crystal & symmetry & case & functional & remark & mean electron effective mass [electron masses] \\
\hline
α-GeS & - & - & vdW-DF2 & - & 0.44 \\
NaHgPS$_4$ & I$\bar{4}$, #82 & - & HSE06 & - & 0.46 \\
Ge$_6$SSe$_3$Te$_2$ & P3m1, #156 & (0001) plane strained biaxially by +1% & r2SCAN & - & 0.26 \\
CSe$_2$ & Pbcn, #60 & - & LDA & doubtful & 1.40 \\
CsCa$_2$BiO$_5$ & Immm, #71 & - & HSE06 & - & 0.53 \\
AlGaS$_2$ & Cm, #8 & lattice parameters set to AlGaSe$_2$ values & HSE06+D3 & - & 0.26 \\
K2NiF4-type Ca2GeO4 & I4/mmm & +1.5% biaxial strain in the (001) plane, other dimensions held & revTPSS & - & 0.39 \\
C$_4$H$_5$NO$_4$S & P$\bar{1}$, #2 & (100) plane strained biaxially by -1% & rVV10 & doubtful & 2.75 \\
Li$_2$CrBr$_4$ & C2/m, #12 & - & PBEsol & - & 1.08 \\
Ga$_2$Te$_5$ & I4/m, #87 & uniaxial strain ∥ [100]: +2% & mBJ & doubtful & 0.24 \\
Cu4ScInAl2S4Se4 & C2 & -2% biaxial strain in the (100) plane & PBEsol & - & 0.17 \\
SnSiO$_4$ & P312, #149 & (0001) plane strained biaxially by +1.5% & r2SCAN & - & 0.64 \\